Simulation summary

ωB97M-V//ωB97X-D3(BJ) run on gaseous Se(OEt), name: ethoxoselenium (remark: not checked against measurements) finished: vertical ionization energy = 8.77 eV, adiabatic ionization energy = 8.56 eV, vertical electron affinity = 1.55 eV, adiabatic electron affinity = 1.82 eV, anion vertical detachment energy = 1.96 eV
rev-vdW-DF2 run on bond scission of adsorbed Nb(CO)4 that gives Nb(CO)3* and CO* on the Si-terminated (10-12) surface of NbSi2 (remark: this method puts whole depositions too far uphill; the surface itself rearranges) finished: reaction energy (each species adsorbed separately) = -0.34 eV
r²SCAN+rVV10 run on H-terminated 4H-SiC(0001) (one H per surface Si atom), etch step (*C)2SiH2 + H(g) → (*C)SiH3 + *C• (H• breaking the Si-C back bond, from the Si side; once the site has reacted with 1 H2), 0.98 nm² slab model (remark: on the hexagonally stacked one of this polytype's two terraces) finished: zero-point correction to the activation barrier (from the adsorbed state) = 0.00 eV, zero-point correction to the transition-state energy (relative to the separated reactants) = 0.03 eV, zero-point correction to the adsorption energy before reaction = 0.02 eV
transition-state theory on r²SCAN+rVV10 run on Mo(110) surface covered by half a monolayer of oxygen on triply coordinated sites in a (2×1) pattern, tricarbonyl(2,3-dimethylbutadiene)ruthenium adsorbed, slab cell with a surface area of 1.12 nm² (remark: not checked against measurements; includes a rearrangement of the surface) finished: Arrhenius activation energy of molecular desorption (250 °C) = 2.32 eV, log10 of the prefactor of molecular desorption in s⁻¹ (250 °C) = 21.2, log10 of the rate constant of molecular desorption in s⁻¹ (150 °C) = -6.5, log10 of the rate constant of molecular desorption in s⁻¹ (250 °C) = -1.2, log10 of the rate constant of molecular desorption in s⁻¹ (350 °C) = 2.4, log10 of the rate constant of molecular desorption in s⁻¹ (450 °C) = 4.9
unimolecular rate theory on ωB97M-V//PBE0-D3(BJ) run on gaseous Co(iPr-amd)2, 10 Pa in 100 Pa of N2, iPr-amd: N,N'-diisopropylacetamidinate (remark: this method missed its lab check on main-group rates) finished: log10 of the total one-step unimolecular decomposition rate in s⁻¹ (100 °C) = -12.8, log10 of the total one-step unimolecular decomposition rate in s⁻¹ (200 °C) = -5.5, log10 of the total one-step unimolecular decomposition rate in s⁻¹ (300 °C) = -2.3, log10 of the total one-step unimolecular decomposition rate in s⁻¹ (400 °C) = 0.0, temperature at which the total one-step unimolecular decomposition rate reaches 0.01 s⁻¹ = 310 °C
HSE06-D3(BJ)//r²SCAN+rVV10 run on α-cristobalite SiO2(101) with 4.9 single silanols per nm², etch step (*O)3Si(CH3) + O(g) → (*O)3Si(CH2•) + OH(g) (O• taking H), 1.63 nm² cell (remark: this method missed its lab check on barriers; semilocal DFT tends to lower or remove radicals' barriers) finished: activation barrier (from the adsorbed state) = 0.20 eV, transition-state energy (relative to the separated reactants) = 0.03 eV, reverse barrier (from the adsorbed products) = 0.45 eV, overall barrier (largest rise from any state to a later one, desorption included) = 0.45 eV
optB88-vdW//rev-vdW-DF2 run on *SiH2I → *SiHI + *H on CoSi2(111) (Si-terminated) (remark: not checked against measurements) finished: reaction energy (each species adsorbed separately) = -0.21 eV
r²SCAN ΔSCF on r²SCAN+rVV10 geometries run on clean cubic TaN(100) in a distorted geometry, O atom (in OH; bonded to H, and to Ta of the surface; donating an H bond to O; one of 2 alike) of reacted H2O2 (split into 2 × OH (on Ta)), adsorbed at an areal density of 0.65/nm² (remark: its lab check passed, but had no case like this; the thin slab distorts; the surface is metastable, as it has a lower form; the slab is probably too thin, so it may be 0.4 eV off; other products may be lower) finished: core-level O 1s binding energy (from the Fermi level, calibrated to one measured line) = 530.99 eV
HSE06 on r²SCAN+rVV10 geometries run on tetragonal P42/nmc HfO2 with La and W substituting 12.5% and 6.25% of the cations, respectively, zero external stress, random alloy modelled by one Hf26La4W2O64 SQS (remark: not checked against measurements; the tetragonal cell is distorted, and is tetragonal only on average) finished: highest filled level relative to the polar Pca21 phase's (aligned at the anions) = -0.04 eV, lowest empty level relative to the polar Pca21 phase's (aligned at the anions) = 0.58 eV
r²SCAN run on amorphous InGaZnO4, In atom (bonded to 6 O; 3.82 Å from the defect) at an O vacancy holding two H (charge 0; as two H on metals; the missing O was bonded to 1 In, 1 Ga and 1 Zn; nearest metals Ga at 1.9 Å, Zn at 2.3 Å, In at 2.5 Å, Ga at 2.8 Å and Ga at 3.1 Å) (remark: such values missed their lab check, which had only other elements; a learned potential made the glass; includes a lasting rearrangement of the glass) finished: quadrupole coupling C_Q of ¹¹⁵In = -118 MHz, field-gradient asymmetry η = 0.37
ωB97M-V without VV10//ωB97X-D3(BJ) run on gaseous SeO2, name: selenium dioxide finished: dipole moment = 2.99 D
LDA run on monoclinic (P21/c) ZrO2 with N on 1.56% of the anion sites and F on 1.56% of the anion sites, relaxed lattice, Zr32O62NF simulation cell (remark: not checked against measurements) finished: mean optical permittivity = 5.31
r²SCAN+rVV10 run on hydrogen-terminated silicon (100)-(2×1) with one hydrogen atom at each end of every dimer, band of the antisymmetric deformation of CH3 bonded to Al (4 modes per cell) at the reacting site after the step Si-H* + AlMe3 → Si-AlMe2* + CH4, A_cell = 1.2 nm² (remark: the product may have lower forms) finished: harmonic wavenumber (intensity-weighted mean) = 1426 cm-1, harmonic wavenumber with D in place of H = 1031 cm-1
HSE06 (relaxed in HSE06) run on single H trapped at an O vacancy in amorphous Ga–Zn–O with an Ga:Zn cation ratio of 1:1, mean of the values at the individual sites (remark: a learned potential made the glass; not checked against measurements) finished: reaction energy per H of filling the vacancy from H2 gas (negative if favourable) (charge 0 when empty and +1 when filled, Fermi level at the conduction band minimum) = 0.17 eV, reaction energy per H of filling the vacancy from H2 gas (negative if favourable) (charge +2 when empty and +1 when filled, Fermi level at the conduction band minimum) = -1.17 eV
harmonic transition-state theory on r²SCAN+rVV10//rev-vdW-DF2 run on reaction Ir(cod)* → Ir* + cod* on Ir(111), cod: 1,5-cyclooctadiene (remark: the same calculation in rev-vdW-DF2 missed its lab check on barriers; only an estimate, as no saddle converged) finished: log10 of the forward rate constant in s⁻¹ (200 °C) = -15.1, log10 of the forward rate constant in s⁻¹ (300 °C) = -10.0, log10 of the forward rate constant in s⁻¹ (400 °C) = -6.4, log10 of the backward rate constant in s⁻¹ (300 °C, per site at unit coverages) = 2.2
r²SCAN+rVV10 run on clean (0001) facet of Ru, reaction [C2H3O2]* + Ru(dmpd)2 → dmpd* + [C2H3O2]Ru(dmpd)* (Ru(dmpd)2 = bis(2,4-dimethylpentadienyl)ruthenium) at a full inhibitor layer of acetic acid (bound by AcOH → C2H3O2* + ½ H2; 7.6 per nm²), less one molecule per cell,, slab cell with a surface area of 1.57 nm² (remark: not checked against measurements; from a constrained structure, not a true saddle) finished: transition-state energy (relative to the separated reactants) = 4.85 eV, activation barrier (from the adsorbed state) = 5.45 eV
ωB97M-V//ωB97X-D3(BJ) run on gas-phase dissociative ionization e⁻ + GaMe2(OH) → GaMe(OH)⁺ + CH3 + 2 e⁻ (remark: not checked against measurements) finished: thermochemical threshold energy at 0 K = 9.87 eV
HSE06 + transition-state theory with r²SCAN prefactors run on interstitial H in amorphous In-Ga-Zn-O with an In:Ga:Zn atomic ratio of 2:1:3, average of all samples (remark: a learned potential made the glass; the activation energy is too high, to judge by measurements) finished: log10 of the defect's diffusivity in cm²/s (charge +1, at 100 °C) = -18.8, log10 of the defect's diffusivity in cm²/s (charge +1, at 200 °C) = -15.1, log10 of the defect's diffusivity in cm²/s (charge +1, at 300 °C) = -12.7, log10 of the defect's diffusivity in cm²/s (charge +1, at 400 °C) = -11.0
r²SCAN run on ZB InP, C_P–S_P, charge 0, Cs symmetry, local vibrational mode: the 3rd highest of 3, mainly a stretch of In-C finished: harmonic wavenumber = 508 cm-1, harmonic wavenumber (64-site cell, one k-point) = 516 cm-1, harmonic wavenumber (¹³C in place of ¹²C at the defect's C) = 489 cm-1
RPBE//rev-vdW-DF2 run on reaction ring-C6* → chain-C6* on Al/Ir-terminated IrAl(110), chain-C6: a chain of bare carbon atoms, ring-C6: a ring of bare carbon atoms (remark: not checked against measurements) finished: reaction energy (each species adsorbed separately) = -1.10 eV
r²SCAN + T-matrix and Boltzmann transport run on alpha-Al2O3 [R-3c], point defect Sn_Al, q = -1, without phonon-carrier scattering, orientational average (remark: this method missed its lab check on dopants that give free carriers; the defect's scattering is probably a little low; may not be converged in the phonon mesh) finished: threshold defect concentration (lowering the lattice thermal conductivity at 300 K by 10%) = 1.5e+19 cm⁻³, threshold defect concentration (lowering the lattice thermal conductivity at 300 K by 50%) = 2.7e+20 cm⁻³
r²SCAN run on a-In–Ga–Zn–O with cation ratio In:Ga:Zn = 1:3:6, Zn atom (bonded to 4 O; 3.23 Å from the defect) at interstitial H (charge -1; as a hydroxyl; nearest metals Zn at 2.4 Å, Ga at 2.4 Å, Zn at 2.6 Å, Ga at 2.9 Å and Zn at 3.2 Å) (remark: not checked against measurements; a learned potential made the glass; it may ionize in a larger cell; metals trap two of the electrons, and in HSE06 such forms are almost never as stable as charge +1; without the cell's charged background, about 0.2 eV higher per unit of positive charge; with the core hole its sign may differ) finished: initial-state Zn 1s binding-energy shift (relative to its element's mean in the defect-free film) = -0.09 eV, initial-state Zn 1s binding-energy shift (relative to the same atom without the defect) = -0.21 eV
CCSD(T) with measured sublimation enthalpies and rev-vdW-DF2's formation energy of the solid run on reaction TiCpCl3(g) + 3/2 [AlI3]2(g) + 9/2 H2(g) → TiAl(s) + AlCp(g) + AlCl3(g) + 9 HI(g) finished: reaction enthalpy at 298 K = 11.47 eV
r²SCAN run on •Ge≡Ge3 defect near the GeO2/Ge(001) interface, 1.5 Å into the Ge from interface 2, total charge +1, reaction: Ge-H + H on an anion → bare Ge + H2 (remark: one path at one site in one model; the reactants have a lower arrangement; not checked against measurements) finished: energy of the initial state relative to the neutral dangling bond alone, H2 in the gas and a hole at the valence edge of Ge = -0.05 eV
LAK on r²SCAN geometries run on a-In–Ga–Zn–O with cation ratio In:Ga:Zn = 10:1:1, O atom (bonded to 4 In; 2.97 Å from the defect) at an O vacancy holding one H (charge -1; as H on metal; the missing O was bonded to 2 In and 1 Ga; nearest metals Ga at 2.0 Å, In at 2.7 Å, In at 3.0 Å, In at 3.1 Å and In at 3.4 Å) (remark: such values missed their lab check; a learned potential made the glass; it may ionize in a larger cell; metals trap two of the electrons, and in HSE06 such forms are almost never as stable as charge +1; includes a lasting rearrangement of the glass) finished: quadrupole coupling C_Q of ¹⁷O = -2.67 MHz
optB88-vdW//rev-vdW-DF2 run on reaction Mo(CH3NCH2)(N(CH3)2)3* → Mo(N(CH3)2)3* + CH3NCH2* on Si-terminated hexagonal MoSi2(10-11) (remark: the same calculation in rev-vdW-DF2 missed its lab check; no saddle, as the path falls straight to the products) finished: energy of the proposed path's top above the adsorbed reactant = 0.06 eV
HSE06 on r²SCAN geometries run on a-In–Ga–Zn–O with cation ratio In:Ga:Zn = 2:3:1, O atom (bonded to 1 In and 2 Ga; 3.36 Å from the defect) at interstitial H (charge -1; as a hydroxyl; nearest metals Ga at 2.5 Å, In at 2.5 Å, Ga at 2.6 Å, Ga at 3.0 Å and Ga at 3.0 Å) (remark: such values missed their lab check; a learned potential made the glass; it may ionize in a larger cell; metals trap two of the electrons, and in HSE06 such forms are almost never as stable as charge +1) finished: quadrupole coupling C_Q of ¹⁷O = 5.95 MHz
CCSD(T)//ωB97X-D3(BJ) run on the gas-phase dissociative electron attachment e⁻ + ZnCl(NEtMe) → ZnCl + NEtMe⁻ (remark: not checked against measurements) finished: thermochemical threshold energy at 0 K = 2.54 eV
PBE0-D3(BJ)/SMD//B3LYP-D4 with 12 explicit outer waters run on [Cr(C3H4N2)(H2O)5]3+ = [Cr(C3H4N2)(OH)(H2O)4]2+ + H+ (aqueous), ligand, in any protonation state: pyrazole (remark: the same calculation in ωB97M-V/SMD missed its lab check; the method's mean absolute error on like measurements is 2.2 log units) finished: pKa at 25 °C = 0.7
r²SCAN run on monoclinic HfO2(010) film with W(110) top and bottom electrodes and 5.6 × 10¹⁴ cm⁻² of extra oxygen, Hf atom (bonded to 7 O at 2.00 to 2.30 Å; bonded to the added O; 2.7 Å into the monoclinic HfO2(010) from the electrode's outer plane) at interstitial O (1.5 Å into the monoclinic HfO2(010) from the electrode's outer plane) in a stack (remark: one small model of the interface) finished: Bader charge of Hf (ground state) = 2.64 e, gain of electrons on the atom with a core hole (in the bands within about 1 eV of the Fermi level) = 0.43
ωB97X-D3(BJ) run on gaseous HfCl(NMe2)2, name: chlorobis(dimethylamido)hafnium finished: Hirshfeld charge on the Hf atom = 0.52 e, Hirshfeld charge on the Cl atom = -0.27 e, Hirshfeld charge on each dimethylamido ligand = -0.13 e, Hirshfeld spin population on the Hf atom = 0.94, Hirshfeld spin population on the Cl atom = 0.02, Hirshfeld spin population on each dimethylamido ligand = 0.02
HSE06-D3(BJ)//r²SCAN+rVV10 run on β-Si3N4(0001) functionalized with Si-H (6.0 nm⁻²) and NH (6.0 nm⁻²), reaction N-H* + HfCl4 → N-HfCl3* + HCl, slab cell with a surface area of 1.50 nm² (remark: not checked against measurements; the gaseous product is hardly bound there) finished: reaction energy (from the separated reactants to the adsorbed products) = 0.49 eV